With DFT-PBEsol, we obtain for a kink in a step parallel to the [1-11] direction on the (110) facet of Mo (Im-3m, #229) (unreconstructed, from vicinal (13 11 -4) and (11 7 -2) surfaces, kink spacings 9.0 and 7.2 Å, terrace widths 9.2 and 8.6 Å, averaged over the two kink types) (remark: the same calculation in r2SCAN+rVV10 missed its lab check) a kink formation energy of 302 meV, a mean distance between thermal kinks (estimated at 25 °C for independent kinks) of 17000 nm, a mean distance between thermal kinks (estimated at 200 °C for independent kinks) of 230 nm and a mean distance between thermal kinks (estimated at 400 °C for independent kinks) of 25 nm.